Computed values

Si(100)-(2×1), with one Br on each dimer atom, etch step (*Si)2(*SiBr)SiBr + H(g) → (*Si)(*SiBr)SiHBr + *Si• (H• breaking the Si-Si back bond), 1.18 nm² cell by r2SCAN+rVV10 (remark: the saddle may be that of another motion) → Si-H distance at the transition state (a bond that the reaction forms) 3.58 Å, Si-Si distance at the transition state (a bond that the reaction breaks) 2.35 Å, lower bound on the transition state's imaginary frequency 200 cm-1